- GaAlSeS (P3m1), -1% biaxial strain in the (0001) plane: PBEsol on HSE06 bands with spin–orbit coupling orientation-averaged electron mobility at 300 K 57.49 cm²/(V s), average electron mobility in the strained plane at 300 K 55.79 cm²/(V s), electron mobility perpendicular to the strained plane at 300 K 60.89 cm²/(V s), 300 K hole mobility μp, avg. over crystal directions 46.27 cm²/(V s), μh (strain-plane average, 300 K) 11.72 cm²/(V s), mobility of holes along the normal to the strained plane at T = 300 K 115.4 cm²/(V s)
- Al3BP4 (R3m): PBEsol on HSE06 bands with spin–orbit coupling orientation-averaged electron mobility at 300 K 327.0 cm²/(V s), μn (⊥ c, T = 300 K) 322.4 cm²/(V s), electron mobility along the c axis at 300 K 336.3 cm²/(V s), 300 K hole mobility μp, avg. over crystal directions 118.0 cm²/(V s), μh (⊥ c, 300 K) 160.7 cm²/(V s), 300 K hole mobility along the crystallographic c axis 32.54 cm²/(V s)
- cubic GaAs, under biaxial strain of +2% in the (110) plane: PBEsol on HSE06 bands with spin–orbit coupling orientation-averaged electron mobility at 300 K 11070 cm²/(V s), average electron mobility in the strained plane at 300 K 10890 cm²/(V s), electron mobility perpendicular to the strained plane at 300 K 11420 cm²/(V s), 300 K hole mobility μp, avg. over crystal directions 737.5 cm²/(V s), μh (strain-plane average, 300 K) 313.5 cm²/(V s), mobility of holes along the normal to the strained plane at T = 300 K 1586 cm²/(V s) [experimental value: unstrained GaAs (F-43m): hole mobility 400 cm²/(V s) (low field); unstrained GaAs (ZnS type, F-43m): electron mobility 8500 cm²/(V s)]
- SrS2 (I4/mcm, #140): PBEsol on HSE06 bands with spin–orbit coupling orientation-averaged electron mobility at 300 K 28.09 cm²/(V s), μn (⊥ c, T = 300 K) 35.78 cm²/(V s), electron mobility along the c axis at 300 K 12.71 cm²/(V s), 300 K hole mobility μp, avg. over crystal directions 39.38 cm²/(V s), μh (⊥ c, 300 K) 51.77 cm²/(V s), 300 K hole mobility along the crystallographic c axis 14.60 cm²/(V s)